Calculated properties

CoAl3 (space group Cmcm), neutral B interstitial, 24-atom cell by WC => electronic density of states near the Fermi level (within about 0.4 eV) 0.346 states/eV per atom
BaPtCu (space group P-6m2) by optB88-vdW => electronic density of states near the Fermi level (within about 0.4 eV) 0.432 states/eV per atom
Hf₃Cu₄Si₄ (space group C2/m, #12) by PBEsol => electronic density of states near the Fermi level (within about 0.4 eV) 0.392 states/eV per atom
HfMn₂Pt₉ (space group P4/mmm, #123), Ag on the Pt site (Ag_Pt) (site 4 of 4), 11.1% Ag doping by BEEF-vdW => electronic density of states near the Fermi level (within about 0.4 eV) 0.586 states/eV per atom, spin polarization near the Fermi level 26.16 %, M_tot per cell 8.651 Bohr magnetons, largest local spin magnetic moment μ_spin 3.907 Bohr magnetons
CaPd₁₂Sn₃ (space group P4/mmm, #123), Pb on the Sn site (Pb_Sn) (site 2 of 2), substituted fraction x = 1/6 by r2SCAN+SOC => electronic density of states near the Fermi level (within about 0.4 eV) 0.489 states/eV per atom
FeNiSnO4 (space group Imma), neutral Ni-on-Sn antisite, 28-atom cell by PBEsol => electronic density of states near the Fermi level (within about 0.4 eV) 0.443 states/eV per atom, spin polarization near the Fermi level -66.50 %, largest local spin magnetic moment μ_spin 3.455 Bohr magnetons
Ta₅W₃ (space group P4/mmm, #123), neutral W-on-Ta antisite (W_Ta) (site 2 of 3), supercell size: 32 atoms by r2SCAN+rVV10 => electronic density of states near the Fermi level (within about 0.4 eV) 0.827 states/eV per atom
MoPd₂ (space group I4/mmm, #139) by PBEsol => electronic density of states near the Fermi level (within about 0.4 eV) 0.734 states/eV per atom